First-principles data

Q: What does DFT-PBEsol give for Co3Pt2PdNi2 [Pmmm]?
A: The magnetic moment is 1.01 μ_B/atom.

Task: estimate the RPA@PBEsol result for Co3Ge [Fm-3m] (remark: doubtful: it includes the strain energy of another functional's geometry).
Answer: formation energy -0.06 eV per atom

Task: estimate the DFT (LDA) result for SO2 [P42/mnm].
Answer: DOS near E_F (about ±0.2 eV) 0.100 states/eV per atom

Task: estimate the DFT-r2SCAN result for HfNbTaTiC4 [P-1] (-0.8% biaxial strain in the (100) plane).
Answer: DOS near E_F (about ±0.4 eV) 0.273 states/eV per atom, E(ε) − E(0) 2.816 meV per atom and mean in-plane stress σ_∥ (positive = tensile) -5.103 GPa

Q: What does DFT-r2SCAN give for Ti2Cr [I4/mmm] (+3% biaxial strain in the (001) plane)?
A: The DOS near E_F (about ±0.2 eV) is 1.662 states/eV per atom, the average electron speed at the Fermi level is 2.357 10⁵ m/s, the E(ε) − E(0) is 18.18 meV per atom and the mean in-plane stress σ_∥ (positive = tensile) is 6.368 GPa.

Task: estimate the DFT-HSE06 result for In3Co4Mn [R-3m] (biaxially strained by +1% in the (0001) plane).
Answer: magnetic moment 1.26 μ_B/atom

Measurements on MnTiO3 (pyrophanite, R-3) find a formation enthalpy of -1350.7 kJ/mol (298 K).
Task: estimate the DFT-PBEsol result for LiNbO3-type MnTiO3 (remark: not the ground state).
Answer: formation energy -2.43 eV per atom

Task: estimate the DFT (LDA) result for rocksalt HgSe [Fm-3m] (initial structure: rock salt).
Answer: DOS near E_F (about ±0.2 eV) 0.508 states/eV per atom and average electron speed at the Fermi level 7.141 10⁵ m/s